Calculated properties

Q: What does DFT-r2SCAN give for ordered Hf0.25Ti0.75Si2 (space group Amm2)?
A: The d_max from Ti to its first coordination shell is 2.934 Å.

Q: What does DFT-PBEsol give for Hf2ZrTi3N6 (space group Cm) (-1% isotropic strain within the (001) plane)?
A: The d_max from Ti to its first coordination shell is 2.262 Å and the perpendicular strain ε_⊥ along the (001) normal is 0.704 %.

Task: estimate the DFT-PBE result for BaPbTi2O6 (space group Pmm2) (+1.5% biaxial strain in the (100) plane).
Answer: d_max from Ti to its first coordination shell 2.042 Å and perpendicular strain ε_⊥ along the (100) normal -1.060 %

Q: What does DFT-PBEsol give for Ti5Nb (space group Pmm2) (-1% biaxial strain in the (001) plane)?
A: The d_max from Ti to its first coordination shell is 3.030 Å and the perpendicular strain ε_⊥ along the (001) normal is 0.829 %.

Task: estimate the DFT-PBE result for Ba3Ti2SnO9 (space group Cmmm).
Answer: d_max from Ti to its first coordination shell 2.044 Å

Task: estimate the DFT-PBEsol result for titanium(IV) oxide-II (-1.2% isotropic strain within the (010) plane).
Answer: d_max from Ti to its first coordination shell 2.088 Å and perpendicular strain ε_⊥ along the (010) normal 1.279 %

Q: What does DFT-PBEsol give for TiSi (space group Cmmm) (+4.5% biaxial strain in the (010) plane)?
A: The d_max from Ti to its first coordination shell is 2.744 Å and the perpendicular strain ε_⊥ along the (010) normal is -7.551 %.

Task: estimate the DFT-r2SCAN result for HfZr2TiN4 (space group Pmm2) (+3% isotropic strain within the (001) plane).
Answer: d_max from Ti to its first coordination shell 2.320 Å and perpendicular strain ε_⊥ along the (001) normal -1.874 %

Q: What does DFT-PBEsol give for HfTiO4 (space group C2/m) (-1.5% uniaxial strain along [010])?
A: The d_max from Ti to its first coordination shell is 2.139 Å and the ⟨ε_⊥⟩ is 0.497 %.

Task: estimate the DFT-r2SCAN result for TiTaMo4 (space group P2/m) (-1.5% isotropic strain within the (001) plane).
Answer: d_max from Ti to its first coordination shell 3.151 Å and perpendicular strain ε_⊥ along the (001) normal 1.681 %

Q: What does PBE+D3(BJ) give for TiS3 (titanium trisulphide) (space group P21/m) (+0.75% isotropic strain within the (001) plane)?
A: The d_max from Ti to its first coordination shell is 2.625 Å and the perpendicular strain ε_⊥ along the (001) normal is -0.315 %.

Task: estimate the DFT-PBEsol result for Ti3Co2NiSi3 (space group Amm2) (+1.5% uniaxial strain along [100]).
Answer: d_max from Ti to its first coordination shell 3.085 Å and ⟨ε_⊥⟩ -0.470 %

Q: What does DFT-PBEsol give for ZrTiO4 (space group Cmmm) (+0.5% biaxial strain in the (001) plane)?
A: The d_max from Ti to its first coordination shell is 1.992 Å and the perpendicular strain ε_⊥ along the (001) normal is -0.332 %.

Task: estimate the DFT-PBE result for BaCaTi2O6 (space group Imm2) (ε_[100] = -1%, uniaxial) (remark: doubtful).
Answer: d_max from Ti to its first coordination shell 2.185 Å

Task: estimate the DFT-r2SCAN result for CaSrTi2O6 (space group Amm2) (-2% isotropic strain within the (001) plane).
Answer: d_max from Ti to its first coordination shell 2.050 Å and perpendicular strain ε_⊥ along the (001) normal 1.538 %

Q: What does DFT-PBEsol give for BaCa2Ti3O9 (space group Cmmm) (+1.5% isotropic strain within the (100) plane)?
A: The d_max from Ti to its first coordination shell is 1.977 Å and the perpendicular strain ε_⊥ along the (100) normal is -0.999 %.

Q: What does DFT-PBEsol give for γ-TiCu (space group P4/nmm) (+2.25% biaxial strain in the (001) plane, other dimensions held) (remark: doubtful)?
A: The d_max from Ti to its first coordination shell is 3.151 Å.

Q: What does DFT-PBEsol give for HfTiN (space group Cmmm) (ε_[001] = +1.2%, uniaxial)?
A: The d_max from Ti to its first coordination shell is 2.097 Å and the ⟨ε_⊥⟩ is -0.255 %.

Task: estimate the DFT-r2SCAN result for TiWO5 (space group Pmm2) (ε_[010] = -0.8%, uniaxial).
Answer: d_max from Ti to its first coordination shell 1.796 Å and ⟨ε_⊥⟩ 0.191 %

Q: What does DFT-r2SCAN give for HfZrTi2Se8 (space group C222) (-1.5% biaxial strain in the (010) plane)?
A: The d_max from Ti to its first coordination shell is 2.572 Å and the perpendicular strain ε_⊥ along the (010) normal is 1.606 %.

Q: What does DFT-r2SCAN give for Sr2HfTiO6 (space group Pmm2) (+3% isotropic strain within the (010) plane)?
A: The d_max from Ti to its first coordination shell is 2.365 Å and the perpendicular strain ε_⊥ along the (010) normal is -1.681 %.

Task: estimate the DFT-PBEsol result for Ti2NbVN4 (space group C2/m) (+2.4% isotropic strain within the (001) plane).
Answer: d_max from Ti to its first coordination shell 2.177 Å and perpendicular strain ε_⊥ along the (001) normal -1.463 %

Q: What does DFT-PBE give for ordered Zr0.5Ti0.5Si2 (space group Amm2)?
A: The d_max from Ti to its first coordination shell is 2.799 Å.

Task: estimate the DFT-PBEsol result for Nb2TiVO8 (space group Pmmm) (+3% isotropic strain within the (001) plane).
Answer: d_max from Ti to its first coordination shell 2.047 Å and perpendicular strain ε_⊥ along the (001) normal -1.386 %